DFT results

(10$\bar{1}$)-oriented AgAlF$_5$ surface (C2/c); r2SCAN; E$_{surf}$: 0.48 J m-2